Calculated properties

r2SCAN+rVV10 predicts that the (0001) Al₂MgSe₄ surface (space group R3̄m) has an E_surf of 0.13 J m⁻².
r2SCAN+rVV10 predicts that BaSbS3 (space group P21/c) has a computed bandgap energy of 0.00 eV.
HSE06+D3 predicts that HfBrCl (space group R3m) has a net magnetic moment μ of 0.00 μ_B/atom.
PBE gives the (100) surface of LuIn3 (space group Pm-3m) an E_surf of 0.75 J m⁻².
r2SCAN predicts that ReBi₂TlO₈ (space group C2/m) has a net magnetic moment μ of 0.00 μ_B/atom.
r2SCAN predicts that CuNaSe (space group P4/nmm) has a calculated density of 4.90 g cm⁻³, a ΔE vs. competing phases of 41 meV/atom and an E_coh per atom of 3.22 eV per atom.
r2SCAN gives Y5Ni2Si7 (space group Amm2) a net magnetic moment μ of 0.00 μ_B/atom.
HSE06 gives SnF₃ (space group R3̄) a computed bandgap energy of 4.44 eV.
r2SCAN+rVV10 predicts that AlLiCs₂Cl₆ (space group P3̄m1) has a calculated density of 3.26 g cm⁻³, a ΔE vs. competing phases of -18 meV/atom and an E_coh per atom of 3.68 eV per atom.
r2SCAN+rVV10 gives ZnNaP (space group P4/nmm) a net magnetic moment μ of 0.00 μ_B/atom.
HSE06 predicts that distrontium cerium oxide (Sr₂CeO₄) (space group Pbam) has a computed bandgap energy of 4.18 eV.
an optimally tuned hybrid (PBE-based) gives YSb₂O₄Cl (space group P4/mmm) a tuned percentage of short-range HF exchange of 22.7 % and a Wannier function spread (tuning orbital) of 1.06 Å².